Computed values

Calculations on the band of the umbrella of CH3 bonded to C (mixed with the wag of CH2 bonded to C and N; 4 modes per cell) at the reacting site after the step Hf(NEtMe)4 → Hf(NEtMe)3* + NEtMe* on bare α-quartz SiO2(0001), closed by siloxane bridges (1.4 nm² cell) with r2SCAN+rVV10 (remark: such values missed their lab check in r2SCAN+rVV10; the product may have lower forms) yield a mean harmonic wavenumber weighted by IR intensity of 1385 cm-1. Calculations on the band of the bend of SiH bonded to Si (mixed with the bend of SiH bonded to three Si; one mode per cell) at the reacting site after the step SiH3* → SiH* + H2(g) (at two bonded surface atoms (Si-SiH3 and Si-H)) on otherwise H-covered Si(110) (1.3 nm² cell) with r2SCAN+rVV10 (remark: the product may have lower forms) yield a ν̃_harm of 624 cm-1 and a harmonic freq. (deuterated, H → D) of 457 cm-1.